Calculations on MgIr2Ge (P4/mmm) with r²SCAN yield an imaginary part of the interband dielectric function at 0.5 eV of 57, an imaginary part of the interband dielectric function at 0.75 eV of 33, an imaginary part of the interband dielectric function at 1 eV of 26, an imaginary part of the interband dielectric function at 1.25 eV of 18, an imaginary part of the interband dielectric function at 1.5 eV of 17 and an imaginary part of the interband dielectric function at 2 eV of 17.
With r²SCAN + spin-orbit coupling, we obtain for CsZn2InCl8 (R-3) a spin splitting ΔEVB of 0.00 meV, a valence-band linear Rashba/Dresselhaus spin-splitting coefficient of 0.00 eV Å, a conduction-electron spin splitting of 0.00 meV and a spin-splitting parameter α of the conduction band of 0.00 eV Å.
With HSE06, we obtain for Sr2FePaO6 (Fm-3m) a computed electronic band gap of 3.60 eV.
With r²SCAN+rVV10, we obtain for NaCa2PbCl8 (P2/m) a net magnetic moment μ of 0.00 μ_B/atom.
With r²SCAN, we obtain for Sc7Ge2Te2 (Imm2) an average Bader charge of Sc of 1.22 e, an average Bader charge of Ge of -2.55 e and an average Bader charge of Te of -1.73 e.
Calculations on Ta2Fe3Co (P63/mmc) with r²SCAN + spin-orbit coupling yield a magnetic anisotropy energy density of 8.11 MJ/m³, a magnetocrystalline anisotropy energy of 1.0 meV per magnetic atom, an anisotropy field Ba of 17 T, a magnetic hardness parameter of 2.68, a theoretical (BH)_max of 283 kJ/m³ and a spin magnetization of 1.19 T.
With r²SCAN, we obtain for Cu2PSe3 (Imm2) a rigidity modulus of 27.7 GPa, a Young's modulus E of 72.7 GPa, a transverse contraction ratio of 0.31, a ρ_calc of 5.32 g/cm^3, a B of 62.6 GPa and a universal anisotropy factor AU of 1.2.
Calculations on RhInSn3 (C2/m) with r²SCAN yield a Sn 5s electron count per atom (filled states) of 1.5, a tin 5s band centre (filled states only, Fermi level at zero) of -6.93 eV, a Sn 5p electron count per atom (filled states) of 2.4 and a tin 5p band centre (filled states only, Fermi level at zero) of -3.18 eV.
With r²SCAN, we obtain for ScCuGa2 (Pnma) an optical absorption per unit volume of a small spherical particle in water between 400 and 700 nm of 11 μm²/μm³ and an optical absorption per unit volume of a small spherical particle in water between 700 and 1350 nm of 3.3 μm²/μm³.
Calculations on K3NaU2S6 (C2/m) with r²SCAN+rVV10 yield a free-carrier plasma frequency of 0.35 eV, a Fermi velocity vF (rms) of 1.09 ×10⁵ m/s, a ρ0 × λ of 451 ×10⁻¹⁶ Ω m², a minimum unscreened plasma frequency of 0.07 eV, a maximum plasma energy ħω_p of 0.46 eV and a figure of merit ρλ along the optimal transport axis of 270 ×10⁻¹⁶ Ω m².
Calculations on TlCa2BiCl8 (P2/m) with r²SCAN shifted to the HSE06 gap + spin-orbit coupling yield a refractive index at 589 nm approximately along c* of 1.97, a refractive index along the b axis at 589 nm of 1.98 and an index of refraction at 589 nm along a principal axis tilted 4° from a of 1.98.
Calculations on EuBeH4 (Pnma) with r²SCAN yield a Eu 5d electron count per atom (filled states) of 1.3, an occupied Eu 5d band centre relative to the VBM of -5.27 eV, a Eu 4f electron count per atom (filled states) of 6.9, an occupied Eu 4f band centre relative to the VBM of -0.20 eV, a H 1s electron count per atom (filled states) of 1.1 and an occupied H 1s band centre relative to the VBM of -5.30 eV.